With MACE-MPA-0 (machine-learned potential), we obtain for Zr2Sn (space group P4/nmm) a Hill-averaged shear modulus G<sub>H</sub> of 26.70 GPa, a modulus of elasticity (Hill average) of 73.01 GPa, a C11 of 101.7 GPa, a C12 of 93.75 GPa, a C13 of 72.28 GPa and a C33 of 149.5 GPa.

With PBEsol, we obtain for Hf substituting for Ta (HfTa) in TiTaMoAl (space group P4mm) (1 in 8) a substitution energy of -0.04 eV.

With HSE06, we obtain for a (110) thin film of Hf<sub>2</sub>Au<sub>3</sub> (about 7 Å thick, with Cu for the outermost Au) (remark: doubtful) a work function Φ of 4.14 eV.

Calculations on a sheet of WMoO6 (space group Pm) (1 layer) with r2SCAN+rVV10 yield a formation enthalpy of -2.14 eV/atom.

With PBEsol, we obtain for O substituting for P (OP) (4-fold site) in LaCu<sub>4</sub>P<sub>3</sub> (space group P4/mmm) (1 in 12) a substitution energy of -0.35 eV.

With SG4, we obtain for the (100) surface of Y2Cu2Ga (space group Cmmm) (8.1 Å film) a calculated band gap of 0.00 eV.

Calculations on IrCo4Pt (space group P-3m1) with HSE06 (remark: doubtful: it includes the strain energy of another functional's geometry) yield a formation enthalpy of -0.11 eV/atom.

Calculations on the (100) surface of InGa4AsSb4 (space group Imm2) (4.3 Å film) with HSE06 yield an ionisation energy of 5.29 eV.

Calculations on InAl<sub>2</sub>P<sub>2</sub>Sb (space group Imm2) with mTASK yield an electron band mass of 0.23 mₑ.

With MS1, we obtain for a (010)-oriented surface of scandium vanadate (space group P2/c) (10.4 Å film) an ionisation energy of 7.81 eV.

Calculations on As substituting for Pt (As<sub>Pt</sub>) (site 2 of 2) in D022 VPt<sub>3</sub> (space group I4/mmm) (1 in 24) with r2SCAN+D3(BJ) yield a D(E) averaged from about 0.4 eV below to about 0.4 eV above E<sub>F</sub> of 0.756 states/eV per atom, a spin polarization ratio near the Fermi energy of 41.58 % and a maximum local spin moment of 1.520 μB.

Calculations on TaNb<sub>3</sub>C<sub>4</sub> (space group Pm-3m) with rev-vdW-DF2 yield a D(E) averaged from about 0.4 eV below to about 0.4 eV above E<sub>F</sub> of 0.345 states/eV per atom.

Calculations on a (100)-oriented surface of Ag<sub>2</sub>Cu (space group P4/nmm) (9.9 Å film) with HSE06 yield a calculated band gap of 0.00 eV.

With PBEsol, we obtain for a neutral Pd antisite on the In site (PdIn) (site 2 of 2) in Mg<sub>12</sub>PdIn<sub>3</sub> (space group P4/mmm) (32-atom cell, from the pure elements) an energy of formation of -0.68 eV.

Calculations on Nb substituting for Mg (NbMg) in AlB2-type magnesium diboride (space group P6/mmm) (1 in 8) with PET-OMat-S (machine-learned potential) yield a substitution energy of -1.80 eV.

Calculations on Li2CuRhO4 (space group P2/m) with r²SCAN yield a D(E) averaged from about 0.4 eV below to about 0.4 eV above E<sub>F</sub> of 0.341 states/eV per atom, a spin polarization ratio near the Fermi energy of -8.91 % and a maximum local spin moment of 0.434 μB.

Calculations on a (11-20)-oriented surface of TlCdCrCl<sub>6</sub> (space group P312) (6.5 Å film) with HSE12 yield a magnetization M of 0.33 μB per atom.

Calculations on the (11-20) surface of Zr2Nb2CN3 (space group R3m) (7.9 Å film) with HSE06 yield a D(E) averaged from about 0.2 eV below to about 0.2 eV above E<sub>F</sub> of 0.273 states/eV per atom.

With HSE06, we obtain for a 2D sheet of HfVS<sub>2</sub>Se<sub>2</sub> a D(E) averaged from about 0.4 eV below to about 0.4 eV above E<sub>F</sub> of 0.150 states/eV per atom, a spin polarization ratio near the Fermi energy of 48.43 % and a maximum local spin moment of 1.418 μB.

With PBEsol, we obtain for Mg<sub>8</sub>LaSb<sub>6</sub> (space group R-3) a C33 of 70.07 GPa, a C44 of 25.08 GPa, a Hill-averaged Poisson ratio of 0.307, a longitudinal wave velocity of the polycrystalline aggregate of 4.025 km/s, a transverse elastic wave velocity in the polycrystal of 2.123 km/s and a Debye characteristic temperature from elastic data of 235.8 K.

Calculations on Ba<sub>4</sub>In<sub>4</sub>As<sub>3</sub>P (space group Pm) with HSE06 (remark: doubtful: it includes the strain energy of another functional's geometry) yield a formation enthalpy of -0.93 eV/atom.

Calculations on neutral N at an interstitial site (N<sub>i</sub>) in W<sub>8</sub>Mo (space group I4/mmm) (27-atom cell, W-rich) with r²SCAN (remark: doubtful) yield an energy of formation of 1.43 eV.

With MS1, we obtain for a 2D sheet of CuAsO<sub>2</sub> (space group P-1) (2 layers) an ionisation energy of 4.47 eV.

With BLYP, we obtain for Ga substituting for Sn (GaSn) in Pt<sub>2</sub>SnSi<sub>2</sub> (space group P6<sub>3</sub>/mmc) (1 in 8) a D(E) averaged from about 0.4 eV below to about 0.4 eV above E<sub>F</sub> of 0.308 states/eV per atom.